DFT results

compound & case & method & remark & result \\
\hline
a free-standing (110) film of 2 cation layers cut from non-polar orthorhombic (Pbcn) HfO2 & indexed on a 4.9 × 5.7 × 5.2 Å cell, bare & PBEsol on r²SCAN+rVV10 geometries & not checked against measurements & specific surface energy (mean of both faces) 1.38 J/m^2; ΔE vs. bulk monoclinic (P21/c) 975.9 meV per cation; parent-crystal ΔE vs. bulk monoclinic (P21/c) 133.1 meV per cation; absolute difference in E$_{vac}$ between the top and bottom surfaces 0.00 eV \\
freestanding ZrO$_{2}$ membrane with (100) faces and 6 cation layers, derived from the monoclinic P21/c polymorph & biaxial strain ε = -1.5%, bare surfaces & HSE06 on r²SCAN+rVV10 geometries & not checked against measurements & specific surface energy (mean of both faces, relative to the equally strained crystal) 1.67 J/m^2; energy above the unstrained bulk P21/c phase 484.4 meV per cation; energy of the equally strained parent crystal relative to the unstrained bulk monoclinic (P21/c) phase 17.8 meV per cation; absolute difference in E$_{vac}$ between the top and bottom surfaces 0.00 eV \\
Pca2_1 Hf$_{0.5}$Zr$_{0.5}$O$_{2}$ (100) slab in vacuum (6 cation layers) & [001] polar axis, layer-by-layer Hf/Zr ordering, peroxide-type O adsorption on both faces (2 added O per face per 26 Å²) & LDA on r²SCAN+rVV10 geometries & not checked against measurements & specific surface energy (mean of both faces, relative to the crystal and free O2 at 0 K) 1.74 J/m^2; relative energy (references: bulk monoclinic P21/c and free O$_{2}$, 0 K) 503.7 meV per cation; parent-crystal ΔE vs. bulk monoclinic (P21/c) 43.3 meV per cation; reaction energy per O added to the bare film as a peroxide from O$_{2}$ (negative if favourable) -0.069 eV; electron potential energy in vacuum outside the positive polar surface minus that outside the negative one -0.14 eV \\